Compound, Symmetry, Case, Functional, Remark, Result
MgTiBr₆, R-3, -, HISS, -, lowest zone-centre optic mode frequency (negative when imaginary) 63.66 1/cm
Zr₃Ga₃Al₂, Pmmm, (100) in-plane biaxial strain of +1.5%, r²SCAN-L, -, calculated energy gap 0.00 eV
ordered TiSe₁.₇₅Te₀.₂₅, P3m1, -, r²SCAN+D3(BJ), -, heat of formation -1.24 eV per atom
GaAlNBi, Pmn2₁, -, rev-vdW-DF2, -, DOS near E_F (about ±0.2 eV) 0.313 states/eV per atom
ZnAsP, I2₁2₁2₁, in the unit cell of CdAsP, r²SCAN+rVV10, -, "calculated direct gap E_g,dir 1.188 eV"
Mg₃InHf₄Co₆, Pm, -, r²SCAN, "doubtful: the average over energy may be far from the value at the Fermi level itself, and can even change the other way", DOS near E_F (about ±0.4 eV) 0.801 states/eV per atom
Rb₄BeAsP, R3m, -, r²SCAN, -, calculated energy gap 1.20 eV
TiMo₃Se₆Te₂, Imm2, at 8 gigapascals, TASK, -, calculated energy gap 0.00 eV
Na₂FeSnS₄, Fmm2, in the unit cell of Ag₂FeSnS₄, GGA-PBEsol, -, net magnetization 0.00 μ_B/atom
Ti2PbN, R-3m, -, HSE, -, calculated energy gap 0.00 eV
Ag₅Al₄, Immm, (010) in-plane biaxial strain of -2.4%, PET-OMAD-S (machine-learned potential), -, strain-induced change in total energy 6.032 meV atom⁻¹; average in-plane stress (tensile positive) -2.554 GPa
ZrFe2Ge, Fm-3m, -, GGA-PBEsol, -, cell volume per atom 13.1 Å3/atom